Simulation summary

At the r²SCAN level, CaNi3Se4 in Pm-3n shows a volume of 19.0 Å³/atom.
At the r²SCAN level, Ba1 Na2 O4 Si1 in P2_1/m, #11 shows a volume of 14.4 Å³/atom.
According to r²SCAN, As4 Bi1 Cd4 Tl1 in P2/m, #10 has a volume of 25.6 Å³/atom.
At the r²SCAN level, Lu2MgSnO6 in P21/c shows a volume of 11.6 Å³/atom.
According to r²SCAN, Ba4 Bi4 Cu1 In1 in P2_1/c, #14 has a volume of 38.7 Å³/atom.
At the r²SCAN level, As2 C2 Ca1 in Pm, #6 shows a volume of 17.8 Å³/atom.
At the r²SCAN level, Ca4SnBi4 in P3m1 shows a volume of 33.8 Å³/atom.
At the r2SCAN+rVV10 level, RbCdAs in P4/nmm shows a volume of 28.8 Å³/atom.
At the r²SCAN level, C1 Cu1 Ta4 in P2_13, #198 shows a volume of 14.9 Å³/atom.
According to r2SCAN+rVV10, FeScSe3 in P3m1 has a volume of 24.1 Å³/atom.
At the PBEsol level, Be3 Co3 Rh4 in P4/mmm, #123 shows a volume of 10.8 Å³/atom.
At the r²SCAN level, Ga1 N5 Si3 in P2_1, #4 shows a volume of 10.8 Å³/atom.
At the r²SCAN level, Li4 Mg1 O4 Zn1 in I-42m, #121 shows a volume of 9.4 Å³/atom.
According to PBEsol, Mn1 N4 Ti3 in Pm-3m, #221 has a volume of 9.1 Å³/atom.
According to r2SCAN+rVV10, Bi2 Ge1 Mg1 in P3m1, #156 has a volume of 28.9 Å³/atom.
At the r2SCAN+rVV10 level, Tl2PbIn2Te3 in I4cm shows a volume of 31.5 Å³/atom.
At the r²SCAN level, Ir1 Mo1 Ni1 Si2 in P2_1/m, #11 shows a volume of 13.2 Å³/atom.
According to r²SCAN, Cr1 Tb6 Te2 in P-62m, #189 has a volume of 27.9 Å³/atom.
At the r2SCAN+rVV10 level, Au1 Cu1 Ge1 Se3 in P-4, #81 shows a volume of 22.5 Å³/atom.
At the r²SCAN level, Co2 Rh1 Si1 in P2_1/m, #11 shows a volume of 11.8 Å³/atom.
At the r²SCAN level, B2 Mo1 O6 in Cm, #8 shows a volume of 15.2 Å³/atom.
According to r²SCAN, Al1 Mo3 O6 in R32, #155 has a volume of 10.6 Å³/atom.
According to r2SCAN+rVV10, MoTe in Pnma has a volume of 19.7 Å³/atom.
At the r²SCAN level, Mn4C3N in P-6m2 shows a volume of 7.7 Å³/atom.